Simulation summary

When an F atom (in F3Si; bonded to Si) of reacted SiF4 (split into F3Si (on Mo) and F (on Mo)) on clean Mo(110) surface (surface coverage 0.89 nm⁻²) is calculated with RPBE ΔSCF on r²SCAN+rVV10 geometries (remark: its lab check passed, but had no case like this; other products may be lower), the binding energy of the F 1s photoemission line (zero at the Fermi level, calibrated using one measured line) is 685.85 eV.
We ran r2SCAN on t-Hf0.5Zr0.5O2 (P42/nmc) (epitaxially strained to the (001) plane of the polar phase at -1% biaxial strain, in its own lowest-energy orientation, single Hf16Zr16O64 SQS) (remark: not checked against measurements) and found that its mean electronic dielectric constant is 4.91.
We ran rev-vdW-DF2 on the (111) surface of dinickel silicide (space group Pnma) (outer planes as cut: Ni2/Si/Si/Ni at depths of 0.0/0.2/0.4/1.0 Å, axes: 5.0 × 3.7 × 7.0 Å) (remark: not checked against measurements) and found that its surface energy per unit area (at mid-range chemical potentials) is 2.36 J/m2, its surface energy per unit area (Si-poor limit) is 2.28 J/m2 and its surface energy per unit area (Si-rich limit) is 2.43 J/m2.
We ran r2SCAN on Sc-doped wurtzite GaN with Sc on 41.7% of cation sites ((0001) layer, +1% biaxial strain, one quasi-random Ga28Sc20N48 structure, lowest polarization-inversion path found with no constraint on the path, 48 formula units) (remark: not checked against measurements) and found that its polarization reversal barrier is 67.1 meV per formula unit.
We ran transition-state theory on optB88-vdW//r²SCAN+rVV10 on benzaldehyde adsorbed on bare Ru(0001) (1.01 nm² cell, gas at 10 Pa) (remark: not checked against measurements) and found that its log10 θ_eq of the intact molecule at 250 °C, neglecting reactions is 0.0.
When the gas-phase dissociation MoH4 → MoH3 + H is calculated with r²SCAN-D4//ωB97X-D3(BJ) (remark: not checked against measurements), the bond dissociation energy at 0 K is 2.49 eV.
We ran DD-r²SCAN on the (B_{C} + B_{C}) complex in 3C-silicon carbide (lowest-energy structure taken separately for each charge) (remark: not checked against measurements) and found that its min eig(P_ij), elastic dipole tensor, q = +1, E_F − E_VBM = 0 (positive for expansion) is -3.1 eV, its intermediate principal value of the force dipole tensor (elastic dipole, positive for dilation of the crystal) in the +1 charge state, E_F at the valence band top is 16.5 eV and its maximum principal elastic dipole, charge +1, E_F − E_VBM = 0 (positive for expansion) is 24.2 eV.
We ran r²SCAN ΔSCF on HSE06 geometries on an O atom (bonded to 2 Hf at 2.02 to 2.37 Å and 1 Zr at 2.05 Å; 4.2 Å from the defect's centre; 2.9 Å into the orthorhombic Hf0.5Zr0.5O2 from the interface) at interstitial H (charge -1; 4.1 Å into the orthorhombic Hf0.5Zr0.5O2 from the interface) in a stack of orthorhombic Hf0.5Zr0.5O2(100) on amorphous SiO2 (remark: atoms' shifts narrowly missed their lab check; one small model of the interface; the alloy is an ordered stand-in) and found that its core-level O 1s binding-energy shift (relative to the mean line inside the orthorhombic Hf0.5Zr0.5O2 without the defect) is -0.68 eV.
We ran B3LYP-D4/C-PCM on the third transition state in the aqueous cleavage of the Si-Si bond of Si(OH)3-SiH3 (a cluster model of silicon) by F⁻ (2 further explicit waters, etchant at 1 mol/L, associative path; at this point: H transfer) and found that its Si–Si_LG distance (LG: leaving group) is 4.041 Å and its abs(ν_imag) is 795 cm⁻¹.
We ran rev-vdW-DF2//r²SCAN+rVV10 on C2H4 adsorbate on the (0001) surface of α-quartz SiO2 with a geminal silanol coverage of 9.7 per nm² (molecular adsorbate, areal density 0.70 nm⁻²) (remark: the same calculation in r2SCAN+rVV10 missed its lab check) and found that its adsorption energy E_ads (negative = exothermic) is -0.19 eV.
When decomposition of adsorbed CH3C to adsorbed CH3 and adsorbed atomic carbon on Si-terminated NbSi2(10-12) is calculated with harmonic transition-state theory on RPBE//rev-vdW-DF2 (remark: the surface itself rearranges), the log10 of the forward rate constant in s⁻¹ at 200 °C is -9.2, the log10 of the forward rate constant in s⁻¹ at 300 °C is -5.3, the log10 of the forward rate constant in s⁻¹ at 400 °C is -2.5 and the log10 of the site-normalized backward rate constant in s⁻¹ at unit coverages, 300 °C is -1.9.
We ran r2SCAN on hydrogen–vacancy complex (one H in V_O) in low-density amorphous InGaZnO4 with ρ = 5.53 g/cm³ (n-type limit (E_F at the CBM), references ½O2 and ½H2) (remark: a learned potential made the glass; not checked against measurements) and found that its std. dev. of formation energy over sites, q = +1 is 0.39 eV.
When a free-standing (01-11) film of 6 cation layers cut from hexagonal (P-3m1) La2O3 (indices based on a 3.9 × 3.9 × 6.1 Å unit cell, 2×1 supercell, coverage of 1 NH3 per 55 Å² on each side) is calculated with one-shot HSE06 on r²SCAN+rVV10 orbitals and geometries (remark: this method missed its lab check; sensitive to the arrangement of H; the k-mesh can miss a band edge), the ionisation energy I from bulk E_v (mean of top and bottom faces) is 5.89 eV.
When interstitial N in wurtzite GaN (space group P63mc) (charge +3, atom: N with 1 N at 1.13 Å and 1 Ga at 2.28 Å, part of the defect) is calculated with r2SCAN, the ground-state q_Bader(N) is -0.08 e.
When an H-occupied O vacancy in amorphous In-Zn oxide with In:Zn = 1:2 (total charge -1, r(H–Zn)₁ = 1.62 Å, r(H–Zn)₂ = 1.94 Å, r(H···O) = 2.39 Å to the nearest O) is calculated with r2SCAN (remark: a learned potential made the glass; this method's wavenumbers just missed their lab check), the highest harmonic vibrational frequency of H is 1608 cm⁻¹ and the net charge on H by Bader partitioning is -0.47 e.
We ran harmonic transition-state theory on optB88-vdW//rev-vdW-DF2 on the surface reaction OH(ads) → H(ads) + O(ads) on Al/Co-terminated CoAl(110) (remark: the same calculation in rev-vdW-DF2 missed its lab check on barriers) and found that its log10 of the forward rate constant in s⁻¹ at 200 °C is 6.0, its log10 of the forward rate constant in s⁻¹ at 300 °C is 7.3, its log10 of the forward rate constant in s⁻¹ at 400 °C is 8.2 and its log10 of the site-normalized backward rate constant in s⁻¹ at unit coverages, 300 °C is 0.3.